Computed values

- TiGe2 on β-Ga2O3(001): r2SCAN with HSE06 band edges (remark: this method failed its lab check) electron barrier 0.05 eV, hole barrier 4.13 eV
- TiSi₂/AlGaSb₂(001) interface: r²SCAN interface energy 1.22 J/m²
- Pnma SrCaSn(100) on F-43m InSb(111)A: r2SCAN+rVV10 work of separation 0.98 J/m², shortest distance across 2.96 Å
- O as an interstitial at the interface of C54-TiSi2(111) on Si(001), 1.12×10¹⁴ per cm²: HSE06 (remark: an idealized interface; the same calculation in r2SCAN failed its lab check) energy relative to the main interface site (as an interstitial, in the interior of Si) 0.74 eV, energy relative to the main interface site (as an interstitial, in the interface) 0.00 eV, energy relative to the main interface site (as an interstitial, in the interior of C54-TiSi2) 2.48 eV